Computed values

## amorphous HfSiO4 with one added Au atom, charge state +1, averaged over cells
r2SCAN results
remark: a learned potential made the glass
Bader charge of Au at the transition state of migration: 0.54 e
transition-state total magnetic moment for migration: 0.0 μB
closest-atom distance from Au in the transition-state configuration for migration: 2.19 Å
deformation energy of the glass at the diffusion transition state: 0.59 eV

## amorphous Ni55W45 with one added Au atom, relaxation started from the biggest holes in the network, averaged over sites
r2SCAN results
remark: a learned potential made the glass
atoms-in-molecules (AIM) charge on Au at the saddle of the easiest diffusion jump: -0.80 e
atoms-in-molecules (AIM) volume of Au at the saddle of the easiest diffusion jump: 17.9 Å^3
m_Au at the transition state (TS) of the lowest-barrier hop: 0 μB
closest-atom distance from Au at the transition state of the lowest-barrier diffusion hop: 2.41 Å

## tetragonal Ta4N5 in I4/m, #87, gold atom occupying a tantalum lattice site (Au_Ta)
r2SCAN results
partial charge on gold from Bader analysis: 0.24 e
Au magnetic moment: 0 μB
relaxation volume: 10.7 Å^3
closest Au-N contact: 1.94 Å

## clean Au(111) surface, surface Au atom (bonded to 2 H and 9 Au; 0.2 Å above the adsorbate-free surface's top heavy atom) beside the adsorbed product of the step H2 → H* + H* (H2 dissociates at a bond to H), adsorbed at a surface density of 0.86 × 10¹⁴ per cm²
r2SCAN on r2SCAN+rVV10 geometries results
remark: the real surface's full reconstruction is left out; the product may have lower forms
initial-state Bader charge of Au (no core hole): 0.05 e
Bader charge on Au in the core-hole state, including the charge of the hole: 0.36 e